DFT results

According to rVV10, Pt2TeS3 in P-3m1 (remark: doubtful: the cell and its end members may not have kept one structure) has a mixing enthalpy with respect to P-3m1 PtS2 and P-3m1 PtTe2 of 28.31 meV atom⁻¹.